- MgNi₅AsP (space group C2/c): HSE03 (remark: doubtful: it includes the strain energy of another functional's geometry) mixing enthalpy with respect to Immm MgNi₅P₂ and Immm MgNi₅As₂ 5.573 meV atom⁻¹